* ZrSi2 in Cmcm, free-standing 1.1 nm thick (001) film, 6 atomic layers, 300 K, current along [1-10]: PBEsol + non-self-consistent spin-orbit coupling on rescaled r2SCAN geometries (remark: not checked against measurements) ballistic conductance per unit width 3.82 G₀/nm, ballistic electrical conductance divided by cross-section area 0.272 ×10¹⁵ S/m², Sharvin conductance per unit area relative to the bulk value 1.13, conductivity relative to bulk at the same constant relaxation time 1.11
* OsAl in Pm-3m, free-standing 4.03 nm thick (110) film, 19 atomic layers, 300 K, current along [001]: PBEsol + non-self-consistent spin-orbit coupling on rescaled r2SCAN geometries (remark: not checked against measurements) ballistic conductance per unit width 56.0 G₀/nm, ballistic electrical conductance divided by cross-section area 1.08 ×10¹⁵ S/m², Sharvin conductance per unit area relative to the bulk value 0.890, conductivity relative to bulk at the same constant relaxation time 0.728
* WSi$_2$ (tungsten disilicide) in I4/mmm, suspended (001)-oriented film, 3.12 nm in thickness,, 24 atomic layers, both faces Si-terminated and cut 1.29 Å above the next W layer, 300 K, current along [110]: PBEsol on rescaled r2SCAN geometries (remark: not checked against measurements) ballistic conductance per unit width 8.73 G₀/nm, ballistic electrical conductance divided by cross-section area 0.217 ×10¹⁵ S/m², Sharvin conductance per unit area relative to the bulk value 1.58, conductivity relative to bulk at the same constant relaxation time 1.22
* ScAl in Pm-3m, free-standing 0.49 nm thick (111) film, 5 atomic layers, both faces Al-terminated, 300 K, current along [1-21]: r2SCAN meta-GGA (remark: not checked against measurements; partly reconstructed from the ideal cut; magnetic here, unlike the bulk, perhaps spuriously; functionals differ widely on its moments) ballistic conductance per width G/W at -0.2 eV relative to the Fermi level 2.30 G₀/nm, ballistic conductance per width G/W at -0.1 eV relative to the Fermi level 2.58 G₀/nm, ballistic conductance per width G/W at +0.1 eV relative to the Fermi level 2.96 G₀/nm, ballistic conductance per width G/W at +0.2 eV relative to the Fermi level 3.45 G₀/nm
* Pt$_2$Al$_3$ in P-3m1, suspended (0001)-oriented film, 3.11 nm in thickness,, 30 atomic layers, both faces Al-terminated and cut 0.97 Å above the next Pt layer, 300 K, current along [11-20]: PBEsol + non-self-consistent spin-orbit coupling on rescaled r2SCAN geometries (remark: not checked against measurements) ballistic conductance per width G/W at -0.2 eV relative to the Fermi level 20.5 G₀/nm, ballistic conductance per width G/W at -0.1 eV relative to the Fermi level 19.8 G₀/nm, ballistic conductance per width G/W at +0.1 eV relative to the Fermi level 17.5 G₀/nm, ballistic conductance per width G/W at +0.2 eV relative to the Fermi level 16.7 G₀/nm
* TiSi (titanium monosilicide) in Pnma, suspended (010)-oriented film, 1.45 nm in thickness,, 8 atomic layers, 300 K, current along [001]: RPBE on rescaled r2SCAN geometries (remark: not checked against measurements) ballistic conductance per width G/W at -0.2 eV relative to the Fermi level 4.76 G₀/nm, ballistic conductance per width G/W at -0.1 eV relative to the Fermi level 3.65 G₀/nm, ballistic conductance per width G/W at +0.1 eV relative to the Fermi level 5.87 G₀/nm, ballistic conductance per width G/W at +0.2 eV relative to the Fermi level 7.26 G₀/nm
* Ti (titanium) in P6$_3$/mmc, suspended (10-10)-oriented film, 1.27 nm in thickness,, 10 atomic layers, both faces Ti-terminated and cut 0.85 Å above the next layer, 300 K, current along [0001]: r2SCAN meta-GGA (remark: not checked against measurements; magnetic here, unlike the bulk, perhaps spuriously; functionals differ widely on its moments) ballistic conductance per unit width 9.00 G₀/nm, ballistic electrical conductance divided by cross-section area 0.548 ×10¹⁵ S/m², Sharvin conductance per unit area relative to the bulk value 0.800, conductivity relative to bulk at the same constant relaxation time 0.659, majority-spin fraction of the ballistic conductance 47 %
* MoP (molybdenum phosphide) in P-6m2, suspended (11-20)-oriented film, 1.13 nm in thickness,, 7 atomic layers, with 5.6 H atoms/nm² adsorbed in an ordered layer on the top face, 300 K, current along [0001]: PBEsol on rescaled r2SCAN geometries (remark: not checked against measurements; functionals differ widely on its moments) ballistic conductance per unit width 7.36 G₀/nm, ballistic electrical conductance divided by cross-section area 0.507 ×10¹⁵ S/m², Sharvin conductance per unit area relative to the bulk value 0.669, conductivity relative to bulk at the same constant relaxation time 0.259, majority-spin fraction of the ballistic conductance 54 %
* PtAl$_2$ (platinum dialuminide) in Fm-3m, suspended (110)-oriented film, 2.92 nm in thickness,, 14 atomic layers, 300 K, current along [001]: RPBE on rescaled r2SCAN geometries (remark: not checked against measurements) ballistic conductance per unit width 26.0 G₀/nm, ballistic electrical conductance divided by cross-section area 0.680 ×10¹⁵ S/m², Sharvin conductance per unit area relative to the bulk value 0.757, conductivity relative to bulk at the same constant relaxation time 0.554
* Al$_3$Zr (zirconium trialuminide) in I4/mmm, suspended (001)-oriented film, 1.94 nm in thickness,, D023 structure, 13 atomic layers, both faces Al-terminated and cut 2.14 Å above the next Al/Zr layer, 300 K, current along [110]: PBEsol + non-self-consistent spin-orbit coupling on rescaled r2SCAN geometries (remark: not checked against measurements) ballistic conductance per unit width 12.8 G₀/nm, ballistic electrical conductance divided by cross-section area 0.513 ×10¹⁵ S/m², Sharvin conductance per unit area relative to the bulk value 1.18, conductivity relative to bulk at the same constant relaxation time 1.01
* NbP in I41md, free-standing 1.09 nm thick (112) film, 10 atomic layers, unlike faces with the top one Nb-terminated, with 3.4 F atoms/nm² adsorbed in an ordered layer on the top face, 300 K, current along [11-1]: RPBE on rescaled r2SCAN geometries (remark: not checked against measurements; functionals differ widely on its moments) ballistic conductance per width G/W at -0.2 eV relative to the Fermi level 1.86 G₀/nm, ballistic conductance per width G/W at -0.1 eV relative to the Fermi level 1.97 G₀/nm, ballistic conductance per width G/W at +0.1 eV relative to the Fermi level 2.34 G₀/nm, ballistic conductance per width G/W at +0.2 eV relative to the Fermi level 2.80 G₀/nm
* Pd2Al3 in P-3m1, free-standing 1.48 nm thick (11-20) film, 7 atomic layers, 300 K, current along [1-100]: PBEsol + non-self-consistent spin-orbit coupling on rescaled r2SCAN geometries (remark: not checked against measurements) ballistic conductance per unit width 9.51 G₀/nm, ballistic electrical conductance divided by cross-section area 0.500 ×10¹⁵ S/m², Sharvin conductance per unit area relative to the bulk value 0.883, conductivity relative to bulk at the same constant relaxation time 0.548
* WC (tungsten carbide) in P-6m2, suspended (0001)-oriented film, 1.28 nm in thickness,, 9 atomic layers, both faces W-terminated, with 6.8 F atoms/nm² adsorbed in an ordered layer on the top face, 300 K, current along [1-100]: r2SCAN meta-GGA (remark: not checked against measurements) ballistic conductance per unit width 5.62 G₀/nm, ballistic electrical conductance divided by cross-section area 0.341 ×10¹⁵ S/m², Sharvin conductance per unit area relative to the bulk value 1.29, conductivity relative to bulk at the same constant relaxation time 1.14, ballistic conductance ratio G/G$_{clean}$ (same crystallographic direction) 0.866
* ZrN (zirconium mononitride) in Fm-3m, suspended (111)-oriented film, 3.04 nm in thickness,, 23 atomic layers, both faces Zr-terminated, 300 K, current along [1-21]: r2SCAN meta-GGA (remark: not checked against measurements; magnetic here, unlike the bulk, perhaps spuriously; functionals differ widely on its moments) ballistic conductance per width G/W at -0.2 eV relative to the Fermi level 20.0 G₀/nm, ballistic conductance per width G/W at -0.1 eV relative to the Fermi level 21.9 G₀/nm, ballistic conductance per width G/W at +0.1 eV relative to the Fermi level 24.0 G₀/nm, ballistic conductance per width G/W at +0.2 eV relative to the Fermi level 25.7 G₀/nm
* Ni2Al3 in P-3m1, free-standing 1 nm thick (11-20) film, 5 atomic layers, 300 K, current along [0001]: RPBE on rescaled r2SCAN geometries (remark: not checked against measurements) ballistic conductance per width G/W at -0.2 eV relative to the Fermi level 8.46 G₀/nm, ballistic conductance per width G/W at -0.1 eV relative to the Fermi level 7.85 G₀/nm, ballistic conductance per width G/W at +0.1 eV relative to the Fermi level 6.17 G₀/nm, ballistic conductance per width G/W at +0.2 eV relative to the Fermi level 6.48 G₀/nm
* Mo (molybdenum) in Im-3m, suspended (110)-oriented film, 2.9 nm in thickness,, 13 atomic layers, with 7.1 F atoms/nm² adsorbed in an ordered layer on the top face, 300 K, current along [001]: RPBE on rescaled r2SCAN geometries (remark: not checked against measurements) ballistic conductance per width G/W at -0.2 eV relative to the Fermi level 38.4 G₀/nm, ballistic conductance per width G/W at -0.1 eV relative to the Fermi level 39.2 G₀/nm, ballistic conductance per width G/W at +0.1 eV relative to the Fermi level 40.1 G₀/nm, ballistic conductance per width G/W at +0.2 eV relative to the Fermi level 42.1 G₀/nm
* OsSi (osmium monosilicide) in Pm-3m, suspended (100)-oriented film, 1.03 nm in thickness,, 7 atomic layers, both faces Si-terminated, 300 K, current along [011]: PBEsol + non-self-consistent spin-orbit coupling on rescaled r2SCAN geometries (remark: not checked against measurements; functionals differ widely on its moments) ballistic conductance per width G/W at -0.2 eV relative to the Fermi level 9.47 G₀/nm, ballistic conductance per width G/W at -0.1 eV relative to the Fermi level 9.59 G₀/nm, ballistic conductance per width G/W at +0.1 eV relative to the Fermi level 10.8 G₀/nm, ballistic conductance per width G/W at +0.2 eV relative to the Fermi level 9.96 G₀/nm
* Ta$_2$N (ditantalum nitride) in P-3m1, suspended (01-11)-oriented film, 0.7 nm in thickness,, 9 atomic layers, both faces Ta-terminated and cut 0.18 Å above the next N layer, 300 K, current along [2-1-10]: RPBE on rescaled r2SCAN geometries (remark: not checked against measurements) ballistic conductance per unit width 4.39 G₀/nm, ballistic electrical conductance divided by cross-section area 0.480 ×10¹⁵ S/m², Sharvin conductance per unit area relative to the bulk value 0.707, conductivity relative to bulk at the same constant relaxation time 0.493
* Os$_2$Al$_3$ in I4/mmm, suspended (110)-oriented film, 0.66 nm in thickness,, 3 atomic layers, 300 K, current along [1-10]: RPBE on rescaled r2SCAN geometries (remark: not checked against measurements) ballistic conductance per unit width 6.76 G₀/nm, ballistic electrical conductance divided by cross-section area 0.786 ×10¹⁵ S/m², Sharvin conductance per unit area relative to the bulk value 1.41, conductivity relative to bulk at the same constant relaxation time 0.836
* Ag (elemental silver) in Fm-3m, suspended (111)-oriented film, 1.19 nm in thickness,, 5 atomic layers, with 6.9 N atoms/nm² adsorbed in an ordered layer on the top face, 300 K, current along [10-1]: r2SCAN meta-GGA (remark: not checked against measurements; magnetic here, unlike the bulk, perhaps spuriously; functionals differ widely on its moments; the adsorbed layer is unstable against desorbing as molecules) ballistic conductance per width G/W at -0.2 eV relative to the Fermi level 7.99 G₀/nm, ballistic conductance per width G/W at -0.1 eV relative to the Fermi level 7.85 G₀/nm, ballistic conductance per width G/W at +0.1 eV relative to the Fermi level 8.84 G₀/nm, ballistic conductance per width G/W at +0.2 eV relative to the Fermi level 8.84 G₀/nm
* Al$_3$Hf in I4/mmm, suspended (112)-oriented film, 1.41 nm in thickness,, D022 structure, 6 atomic layers, 300 K, current along [11-1]: RPBE on rescaled r2SCAN geometries (remark: not checked against measurements) ballistic conductance per width G/W at -0.2 eV relative to the Fermi level 7.05 G₀/nm, ballistic conductance per width G/W at -0.1 eV relative to the Fermi level 6.40 G₀/nm, ballistic conductance per width G/W at +0.1 eV relative to the Fermi level 7.18 G₀/nm, ballistic conductance per width G/W at +0.2 eV relative to the Fermi level 6.23 G₀/nm
* TaN (tantalum mononitride) in Fm-3m, suspended (111)-oriented film, 1.14 nm in thickness,, 9 atomic layers, both faces Ta-terminated, 300 K, current along [1-21]: r2SCAN meta-GGA (remark: not checked against measurements) ballistic conductance per unit width 14.3 G₀/nm, ballistic electrical conductance divided by cross-section area 0.971 ×10¹⁵ S/m², Sharvin conductance per unit area relative to the bulk value 0.587, conductivity relative to bulk at the same constant relaxation time 0.356
* Pt in Fm-3m, free-standing 0.68 nm thick (111) film, 3 atomic layers, with 7.5 N atoms/nm² adsorbed in an ordered layer on the top face, 300 K, current along [10-1]: GGA-PBEsol (remark: not checked against measurements; the adsorbed layer is unstable against desorbing as molecules) ballistic conductance per width G/W at -0.2 eV relative to the Fermi level 10.3 G₀/nm, ballistic conductance per width G/W at -0.1 eV relative to the Fermi level 9.99 G₀/nm, ballistic conductance per width G/W at +0.1 eV relative to the Fermi level 7.79 G₀/nm, ballistic conductance per width G/W at +0.2 eV relative to the Fermi level 7.52 G₀/nm
* NbAs (niobium arsenide) in I4$_1$md, suspended (112)-oriented film, 0.68 nm in thickness,, 6 atomic layers, unlike faces with the top one Nb-terminated, with 3.2 O atoms/nm² adsorbed in an ordered layer on the top face, 300 K, current along [1-10]: r2SCAN meta-GGA (remark: not checked against measurements; magnetic here, unlike the bulk, perhaps spuriously; functionals differ widely on its moments; very sensitive to the Fermi level) ballistic conductance per width G/W at -0.2 eV relative to the Fermi level 1.17 G₀/nm, ballistic conductance per width G/W at -0.1 eV relative to the Fermi level 0.985 G₀/nm, ballistic conductance per width G/W at +0.1 eV relative to the Fermi level 0.895 G₀/nm, ballistic conductance per width G/W at +0.2 eV relative to the Fermi level 2.15 G₀/nm